substitutional Co at a site 4.2 Å below the Ru(0001) surface by rev-vdW-DF2 (remark: a lower magnetic state may have been missed) => Co z-coordinate relative to the top atoms of the clean slab (positive towards vacuum) -4.21 Å, off-site relaxation distance of cobalt 0.02 Å, shortest Co–Ru distance 2.62 Å, Co Bader charge 0.07 e, change in the slab's magnetic moment 0.1 μB, max. host atom displacement 0.04 Å